First-principles data

| compound | system | functional | remark | result |
|---|---|---|---|---|
| reaction Al(N(CH3)2)(CH3)2* → Al(CH3)2* + N(CH3)2* on Mo(321) | - | harmonic transition-state theory on r2SCAN+rVV10//rev-vdW-DF2 | the same calculation in rev-vdW-DF2 missed its lab check on barriers | log10 of the forward rate constant in s⁻¹ (200 °C) 11.9; log10 of the forward rate constant in s⁻¹ (300 °C) 12.1; log10 of the forward rate constant in s⁻¹ (400 °C) 12.3; log10 of the backward rate constant in s⁻¹ (300 °C, per site at unit coverages) 4.7; log10 of the reaction probability per collision from the gas (300 °C) 0.0 |
| the reaction CH3N(CH2)CH3* → CH3N(CH)CH3* + H* on Al-terminated Al3Ti(110) | - | harmonic transition-state theory on r2SCAN+rVV10//rev-vdW-DF2 | the same calculation in rev-vdW-DF2 missed its lab check on barriers | log10 of the forward rate constant in s⁻¹ (200 °C) 4.0; log10 of the forward rate constant in s⁻¹ (300 °C) 5.6; log10 of the forward rate constant in s⁻¹ (400 °C) 6.7; log10 of the backward rate constant in s⁻¹ (300 °C, per site at unit coverages) 9.9 |
| reaction Mo(N(CH3)2)* → Mo* + N(CH3)2* on Si-terminated tetragonal MoSi2(112) | - | harmonic transition-state theory on RPBE//rev-vdW-DF2 | the saddle has no imaginary mode on a rigid slab; the barrier may be too low, as DFT didn't follow the whole path | log10 of the forward rate constant in s⁻¹ (200 °C) 2.0; log10 of the forward rate constant in s⁻¹ (300 °C) 3.9; log10 of the forward rate constant in s⁻¹ (400 °C) 5.2; log10 of the backward rate constant in s⁻¹ (300 °C, per site at unit coverages) 3.9 |
| cyclo[CH(SiH2)CHCHCHCH]* ⟶ (Cp)* + SiH2* on TaSi2(10-12) with Si termination | - | harmonic transition-state theory on RPBE//rev-vdW-DF2 | - | log10 of the forward rate constant in s⁻¹ (200 °C) 4.2; log10 of the forward rate constant in s⁻¹ (300 °C) 6.0; log10 of the forward rate constant in s⁻¹ (400 °C) 7.2; log10 of the backward rate constant in s⁻¹ (300 °C, per site at unit coverages) 5.3 |
| decomposition of surface-bound AlH2Cl to surface-bound AlHCl and hydrogen adatom on Ir(111) | - | harmonic transition-state theory on rev-vdW-DF2 | this method missed its lab check on barriers; a bond is so stretched that an adsorbate may be little more than its pieces | log10 of the forward rate constant in s⁻¹ (200 °C) 12.2; log10 of the forward rate constant in s⁻¹ (300 °C) 12.4; log10 of the forward rate constant in s⁻¹ (400 °C) 12.6; log10 of the backward rate constant in s⁻¹ (300 °C, per site at unit coverages) 12.6 |
| the reaction Ta(CH3)3Cl* → Ta(CH3)2Cl* + CH3* on N-terminated ε-TaN(10-11) | - | harmonic transition-state theory on RPBE//rev-vdW-DF2 | - | log10 of the forward rate constant in s⁻¹ (200 °C) 5.6; log10 of the forward rate constant in s⁻¹ (300 °C) 6.9; log10 of the forward rate constant in s⁻¹ (400 °C) 7.8; log10 of the backward rate constant in s⁻¹ (300 °C, per site at unit coverages) 2.1 |
| CH3CH(CH2)CH3* → CH3CH(CH)CH3* + H* on Al/Ni-terminated NiAl(110) | - | harmonic transition-state theory on r2SCAN+rVV10//rev-vdW-DF2 | the same calculation in rev-vdW-DF2 missed its lab check on barriers | log10 of the forward rate constant in s⁻¹ (200 °C) 6.9; log10 of the forward rate constant in s⁻¹ (300 °C) 7.9; log10 of the forward rate constant in s⁻¹ (400 °C) 8.7; log10 of the backward rate constant in s⁻¹ (300 °C, per site at unit coverages) 8.5 |
| the reaction AlH3F* + WOF3* → WHOF3* + AlH2F* on W(110) | - | harmonic transition-state theory on rev-vdW-DF2 | this method missed its lab check on barriers; the saddle is only one stage's, and another may be higher; DFT didn't follow the whole path | log10 of the forward rate constant in s⁻¹ (200 °C, per site at unit coverages) -0.5; log10 of the forward rate constant in s⁻¹ (300 °C, per site at unit coverages) 1.9; log10 of the forward rate constant in s⁻¹ (400 °C, per site at unit coverages) 3.6; log10 of the backward rate constant in s⁻¹ (300 °C, per site at unit coverages) 7.8 |
| H2O* → OH* + H* on N/Ti-terminated TiN(100) | - | harmonic transition-state theory on r2SCAN+rVV10//rev-vdW-DF2 | the same calculation in rev-vdW-DF2 missed its lab check on barriers | log10 of the forward rate constant in s⁻¹ (200 °C) 9.1; log10 of the forward rate constant in s⁻¹ (300 °C) 9.6; log10 of the forward rate constant in s⁻¹ (400 °C) 9.9; log10 of the backward rate constant in s⁻¹ (300 °C, per site at unit coverages) 5.6; log10 of the reaction probability per collision from the gas (300 °C) -0.3 |
| the reaction CH3C(C)CH* → CH3CC* + CH* on Si-terminated Mo5Si3(110) | - | harmonic transition-state theory on r2SCAN+rVV10//rev-vdW-DF2 | the same calculation in rev-vdW-DF2 missed its lab check on barriers | log10 of the forward rate constant in s⁻¹ (200 °C) 4.8; log10 of the forward rate constant in s⁻¹ (300 °C) 6.2; log10 of the forward rate constant in s⁻¹ (400 °C) 7.2; log10 of the backward rate constant in s⁻¹ (300 °C, per site at unit coverages) 4.5 |
| H atom transfer from adsorbed AlH(CH3)2 to the Al-terminated θ-CuAl2(001) surface, leaving Al(CH3)2* | - | harmonic transition-state theory on r2SCAN+rVV10//rev-vdW-DF2 | the same calculation in rev-vdW-DF2 missed its lab check on barriers | log10 of the forward rate constant in s⁻¹ (200 °C) 7.0; log10 of the forward rate constant in s⁻¹ (300 °C) 8.1; log10 of the forward rate constant in s⁻¹ (400 °C) 8.9; log10 of the backward rate constant in s⁻¹ (300 °C, per site at unit coverages) 12.4; log10 of the reaction probability per collision from the gas (300 °C) 0.0 |
| the reaction Ru(acac)(CO)* → Ru(CO)* + acac* on Ru/Si-terminated CsCl-type RuSi(110) | acac: acetylacetonate | harmonic transition-state theory on r2SCAN+rVV10//rev-vdW-DF2 | the same calculation in rev-vdW-DF2 missed its lab check on barriers | log10 of the forward rate constant in s⁻¹ (200 °C) 0.4; log10 of the forward rate constant in s⁻¹ (300 °C) 2.8; log10 of the forward rate constant in s⁻¹ (400 °C) 4.5; log10 of the backward rate constant in s⁻¹ (300 °C, per site at unit coverages) 11.8 |
| H loss from cyclo[C(CHCH3)CHCHCHCH]* to the surface, giving cyclo[C(CHCH3)CCHCHCH]* + H*, on Ni/Si-terminated NiSi(111) | - | harmonic transition-state theory on optB88-vdW//rev-vdW-DF2 | the same calculation in rev-vdW-DF2 missed its lab check on barriers; the surface itself rearranges | log10 of the forward rate constant in s⁻¹ (200 °C) -5.8; log10 of the forward rate constant in s⁻¹ (300 °C) -2.7; log10 of the forward rate constant in s⁻¹ (400 °C) -0.5; log10 of the backward rate constant in s⁻¹ (300 °C, per site at unit coverages) -5.5; log10 of the reaction probability per collision from the gas (300 °C) -1.5 |
| the reaction COH* → OH* + C* on Al/Ir-terminated IrAl(110) | - | harmonic transition-state theory on optB88-vdW//rev-vdW-DF2 | the same calculation in rev-vdW-DF2 missed its lab check on barriers | log10 of the forward rate constant in s⁻¹ (200 °C) 3.9; log10 of the forward rate constant in s⁻¹ (300 °C) 5.4; log10 of the forward rate constant in s⁻¹ (400 °C) 6.5; log10 of the backward rate constant in s⁻¹ (300 °C, per site at unit coverages) 7.6 |
| the reaction SiH2N(C(CH3)(NCH3))(CH3)* → Me-amd* + SiH2* on Si-terminated CoSi2(111) | Me-amd: N,N'-dimethylacetamidinate | harmonic transition-state theory on optB88-vdW//rev-vdW-DF2 | the same calculation in rev-vdW-DF2 missed its lab check on barriers | log10 of the forward rate constant in s⁻¹ (200 °C) 3.9; log10 of the forward rate constant in s⁻¹ (300 °C) 5.4; log10 of the forward rate constant in s⁻¹ (400 °C) 6.5; log10 of the backward rate constant in s⁻¹ (300 °C, per site at unit coverages) 7.6 |
| elementary step cyclo[CCH2CH2CH(O)CHCH2CH2CH]* + O* -> cyclo[CCH(O)CH2CH2CCHCH2CH2]* + OH* on the Rh(111) surface | - | harmonic transition-state theory on RPBE//rev-vdW-DF2 | - | log10 of the forward rate constant in s⁻¹ (200 °C, per site at unit coverages) 1.5; log10 of the forward rate constant in s⁻¹ (300 °C, per site at unit coverages) 3.6; log10 of the forward rate constant in s⁻¹ (400 °C, per site at unit coverages) 5.1; log10 of the backward rate constant in s⁻¹ (300 °C, per site at unit coverages) 3.0 |